We ran r2SCAN+D3(BJ) on GeCl3 (R-3, #148) (pressure: 3 GPa) and found that its median of the optical transition energies is 9.103 eV.
We ran BLYP on ScNiCr2O6 (R3) (remark: not the ground state) and found that its density of states within about 0.2 eV of the Fermi energy is 0.849 states/eV per atom, its spin polarization around the Fermi energy is -5.42 % and its max. atomic spin moment ms is 2.196 Bohr magnetons.